First-principles data

1. tetragonal TaNbCo6 (P4/mmm), (1+1) SL: DFT (PBEsol) average DOS within approximately ±0.4 eV of the Fermi level 1.079 states/eV per atom
2. trigonal NbSeS (P3m1), (2+2) SL: GFN1-xTB (tight binding) average DOS within approximately ±0.4 eV of the Fermi level 0.975 states/eV per atom
3. tetragonal ZrNi2SiGe (I4mm), (3+3) SL: r2SCAN-L average DOS within approximately ±0.4 eV of the Fermi level 0.630 states/eV per atom
4. trigonal Hf4S2Se5Te (P3m1): DFT-LDA average DOS within approximately ±0.4 eV of the Fermi level 0.196 states/eV per atom
5. B31 nickel monosilicide: SOGGA average DOS within approximately ±0.4 eV of the Fermi level 0.262 states/eV per atom
6. HfTiCo2B6 (Amm2), 1 + 1 superlattice: DFT (PBEsol) average DOS within approximately ±0.4 eV of the Fermi level 0.265 states/eV per atom
7. cubic K2FeRuO6 (Fm-3m), (1+1) SL: r2SCAN meta-GGA (remark: doubtful) average DOS within approximately ±0.4 eV of the Fermi level 0.330 states/eV per atom, spin polarization P close to the Fermi level -44.17 %, maximum local spin moment 3.993 μB
8. orthorhombic Hf2V2FeRuNi2 (Pmm2), (1+1) SL: DFT (PBEsol) average DOS within approximately ±0.4 eV of the Fermi level 1.056 states/eV per atom